DFT results

Within DFT-r2SCAN, LiV2H4 (space group C2/m) is found to have a net moment of 0.00 μB per atom.